* Mg6Cd2Zn4Te3S9 [Pm, no. 6]: PBE0 calculated lowest direct bandgap 2.119 eV, optical transition energy (median) 7.464 eV